DFT results

formula & space group & system & theory & remark & result \\
\hline
cubic Co & Fm-3m & complex of substitutional Mn_Co with off-centre F_Co, 108-site supercell, pair separation 4.25 Å, lattice-site separation 3.51 Å, no common host neighbors, F coordinated by 4 Co & r2SCAN & this method missed its lab check on indium's pairs in Cu and Ag; r2SCAN overstates cobalt's moment; may include binding to the vacancy beside F & binding energy (positive if they attract) -0.019 eV \\
hexagonal Ru & P63/mmc & substitutional-interstitial W-N pair (W on the Ru site), 96-site cell, d_pair = 2.02 Å, 4 host neighbors in common, CN(N–Ru) = 5 & RPBE on rescaled r²SCAN geometries & not checked against measurements & binding energy (positive if they attract) 0.309 eV \\
Al & Fm-3m & Cu-N pair (Cu on Al's site and interstitial N), 108-site supercell, 3.38 Å apart, sharing 2 host neighbours, N beside 4 Al & PBEsol on rescaled r²SCAN geometries & not checked against measurements; may not be converged with the k-mesh & binding energy (positive if they attract) 0.012 eV \\
one Si atom on free-standing graphene with a trivacancy & - & - & RPBE-D3(0) on r²SCAN+rVV10 geometries & barely checked against measurements & binding energy (at its deepest site, against the free atom, positive if bound) 6.93 eV; energy relative to an adatom on the pristine sheet (at its deepest site) -6.50 eV \\
one Cs atom on free-standing pristine monolayer 1T-PtS2 & - & - & rev-vdW-DF2 on r²SCAN+rVV10 geometries & the same calculation in r2SCAN+rVV10 missed its lab check & binding energy (at its deepest site, against the free atom, positive if bound) 2.17 eV; energy relative to the free atom (at the transition state for passing through) 5.74 eV \\
RuAl & Pm-3m & C-O pair (interstitial C and interstitial O), CsCl type structure, 108-site supercell, 3.66 Å apart, sharing no host neighbours, C beside 2 Al and 4 Ru, O beside 2 Al and 2 Ru & r2SCAN & not checked against measurements & binding energy (positive if they attract) -0.127 eV \\
Cu & Fm-3m & Co-Mn pair (Co on Cu's site and Mn on Cu's site), 108-site supercell & RPBE on rescaled r²SCAN geometries & the same calculation in r2SCAN missed its lab check on indium's pairs in Cu and Ag & binding energy (of the most stable configuration found, positive if they attract) 0.152 eV \\
one In adatom on freestanding perfect 1H-MoS2 monolayer with the in-plane lattice expanded by 4% biaxially & - & - & HSE06+rVV10 on r²SCAN+rVV10 geometries & the same calculation in r2SCAN+rVV10 missed its lab check & binding energy (at its deepest site, against the free atom, positive if bound) 2.19 eV; energy relative to the free atom (at the transition state for passing through) 1.92 eV \\
Mo & Im-3m & C-S pair (interstitial C and S on Mo's site), 108-site supercell & PBEsol on rescaled r²SCAN geometries & not checked against measurements; the interaction reaches far, so further shells and periodic images may matter & binding energy (of the most stable configuration found, positive if they attract) 0.971 eV \\
NiSi & Pnma & Al-N pair (Al on Si's site and N off-centre on a vacant Ni site), MnP type structure, 96-site supercell, 1.89 Å apart, on lattice sites 2.31 Å apart, sharing 1 host neighbour, N beside 2 Si and 1 Ni & PBEsol on rescaled r²SCAN geometries & not checked against measurements; may include binding to the vacancy beside N; the interaction reaches far, so further shells and periodic images may matter & binding energy (positive if they attract) 0.276 eV \\
single Se atom on free-standing 1L h-BN with a 21.8° 5–7 tilt grain boundary and B–B bonds & - & after relaxation the defect differs on its two sides, one called upper & RPBE-D3(0) on r²SCAN+rVV10 geometries & barely checked against measurements & binding energy (at its deepest site, against the free atom, positive if bound) 2.47 eV; energy relative to an adatom on the pristine sheet (at its deepest site) -2.06 eV \\
Cr (single atom) / free-standing pristine 1L 1T-PtS2 & - & - & r²SCAN+rVV10 & this method missed its lab check; at its deepest site the atom has taken the place of one Pt, which it pushed off & binding energy (at its deepest site, against the free atom, positive if bound) 2.74 eV; energy relative to bulk Cr (at its deepest site) 1.01 eV \\
one Mn atom on free-standing monolayer 1H-MoSe2 with two neighbouring empty Se columns & - & - & RPBE on r²SCAN+rVV10 geometries & the same calculation in r2SCAN+rVV10 missed its lab check & binding energy (at its deepest site, against the free atom, positive if bound) 2.91 eV; energy relative to an adatom on the pristine sheet (at its deepest site) -2.74 eV \\
one niobium atom on an unsupported 1H-MoSe2 monolayer with two neighbouring columns of selenium removed & - & - & rev-vdW-DF2 on r²SCAN+rVV10 geometries & the same calculation in r2SCAN+rVV10 missed its lab check; at its deepest site the atom has taken the place of one Mo, which it pushed off & binding energy (at its deepest site, against the free atom, positive if bound) 6.98 eV; energy relative to an adatom on the pristine sheet (at its deepest site) -4.52 eV \\
one N atom on free-standing graphene with a trivacancy & - & - & HSE06-D3(BJ) on r²SCAN+rVV10 geometries & barely checked against measurements & binding energy (at its deepest site, against the free atom, positive if bound) 8.58 eV; energy relative to ½ N2 (at its deepest site) -3.71 eV; energy relative to an adatom on the pristine sheet (at its deepest site) -8.17 eV \\
one hydrogen atom on suspended monolayer 1H-MoS2 with a single top-side sulfur vacancy & - & - & r²SCAN+rVV10 & barely checked against measurements & binding energy (at its deepest site, against the free atom, positive if bound) 2.68 eV; energy relative to ½ H2 (at its deepest site) -0.35 eV; energy relative to an adatom on the pristine sheet (at its deepest site) -1.92 eV \\
one Br atom on free-standing monolayer 1H-WS2 with two S vacancies, one in each face and as close as they can be & - & - & HSE06-D3(BJ) on r²SCAN+rVV10 geometries & barely checked against measurements & binding energy (at its deepest site, against the free atom, positive if bound) 3.11 eV; energy relative to ½ Br2 (at its deepest site) -1.96 eV; energy relative to an adatom on the pristine sheet (at its deepest site) -2.40 eV \\
one H atom on free-standing pristine monolayer 1H-WS2 & - & - & HSE06-D3(BJ) on r²SCAN+rVV10 geometries & barely checked against measurements & binding energy (at its deepest site, against the free atom, positive if bound) 0.41 eV; energy relative to ½ H2 (at its deepest site) 1.85 eV \\
single S atom on free-standing monolayer hexagonal BN with a one-ring nanopore of six missing atoms, rimmed by 6 atoms each with one H & - & - & HSE06-D3(BJ) on r²SCAN+rVV10 geometries & barely checked against measurements; a lower state that displaces an atom of the sheet isn't counted & binding energy (at its deepest site, against the free atom, positive if bound) 1.12 eV; energy relative to an adatom on the pristine sheet (at its deepest site) -0.34 eV \\
one F atom on free-standing monolayer h-BN with a six-atom hole (one ring) & - & - & rev-vdW-DF2 on r²SCAN+rVV10 geometries & barely checked against measurements & binding energy (at its deepest site, against the free atom, positive if bound) 5.77 eV; energy relative to ½ F2 (at its deepest site) -4.60 eV; energy relative to an adatom on the pristine sheet (at its deepest site) -3.69 eV \\
cubic Nb & Im-3m & substitutional-interstitial Ta-O pair (Ta on the Nb site), 108-site cell, d_pair = 3.69 Å, 2 host neighbors in common, CN(O–Nb) = 6 & r2SCAN & not checked against measurements & binding energy (positive if they attract) 0.003 eV \\
one H atom on a suspended h-BN monolayer with a V_B whose 3 rim atoms are O-substituted & - & - & r²SCAN+rVV10 & barely checked against measurements & binding energy (at its deepest site, against the free atom, positive if bound) 0.07 eV; energy relative to ½ H2 (at its deepest site) 2.25 eV; energy relative to an adatom on the pristine sheet (at its deepest site) 0.00 eV \\
cubic W & Im-3m & pair of O atoms occupying interstitial sites, supercell with 108 lattice sites & r2SCAN & not checked against measurements; the interaction reaches far, so further shells and periodic images may matter & binding energy (of the most stable configuration found, positive if they attract) 1.414 eV \\